Crystal	Case	Theory	Remark	XPS chemical shift ΔEb of the Zn 2p level relative to its mean in the defect-free film [eV]
amorphous InGaZnO₄	Zn atom (neighbours O at 1.92, 1.94, 2.01 and 2.04 Å; nearest metal Ga at 3.24 Å; 2.35 Å from the defect) at an O vacancy (charge +2; the missing O was bonded to 1 In, 1 Ga and 2 Zn; nearest metals Zn at 2.2 Å, Zn at 2.4 Å, In at 2.4 Å, Ga at 3.0 Å and In at 3.6 Å)	HSE06 ΔSCF on r²SCAN geometries	not checked against measurements; a learned potential made the glass; includes a lasting rearrangement of the glass; without the cell's charged background, about 0.2 eV higher per unit of positive charge	-0.36